Simulation summary

crystal, system, theory, remark, E_des of the etch product [eV]
fluorinated m-ZrO2(-111) with 18.0 F/nm², "reaction Zr(Me2amd)2* + 2 F* → Zr vacancy + ZrF2(Me2amd)2(g) (Me2amd = N,N'-dimethylacetamidinate) at a top Zr atom (originally bonded to 6 F; already out on the surface, 6.4 Å from its lattice site), in a rebuilt form of the surface, 1.33 nm² cell", HSE06-D3(BJ)//r²SCAN+rVV10, "not checked against measurements; includes a rearrangement of the surface; the last uptake includes an O atom's return to its site; the surface has many rebuilt forms, and lower ones may exist; the surface is metastable, as it has a lower form", 4.05
β-phase ZrF4(100) with a single added ZrF4 unit, "reaction Zr(OH)2* + 2 F* → ZrF2(OH)2(g) at the added Zr atom (originally bonded to 6 F), 1.54 nm² cell", ωB97M-V//r²SCAN+rVV10, not checked against measurements, 2.66
ZnF2 (110) surface, "reaction Zn(OH)2* → Zn vacancy + Zn(OH)2(g) at a top Zn atom (originally bonded to 5 F), 1.65 nm² cell", rev-vdW-DF2//r²SCAN+rVV10, not checked against measurements, 3.58
β-phase ZrF4(100) with a single added ZrF4 unit, "reaction ZrI2* + 2 F* → ZrF2I2(g) at the added Zr atom (originally bonded to 6 F), 1.54 nm² cell", RPBE//r²SCAN+rVV10, not checked against measurements, -0.48
six-coordinated surface site of ScF3(100), "reaction Sc(py)2* + 3 F* → Sc vacancy + ScF3(py)2(g) (py = pyridine) at a top Sc atom (originally bonded to 6 F), 1.62 nm² cell", r²SCAN+rVV10, not checked against measurements; a state may be metastable; includes a rearrangement of the surface; the vacancy's form may be peculiar to r2SCAN+rVV10, 4.61
α-AlF3(01-12) with one extra AlF3 formula unit, "reaction Al(acnac)3* → Al(acnac)3(g) (acnac = 4-iminopent-2-en-2-olate) at the added Al atom (originally bonded to 5 F), 1.92 nm² cell", rev-vdW-DF2//r²SCAN+rVV10, not checked against measurements; a state may be metastable; crowded by its periodic images, 3.74